DFT results

3C-SiC in F-43m, cubic, C self-interstitial, polytype 3C, defect charge 0, total spin 1, point group close to D2d / r²SCAN on HSE06 geometries / net unpaired spin on all carbon atoms combined 1.66 electrons / net unpaired spin on all silicon atoms combined 0.34 electrons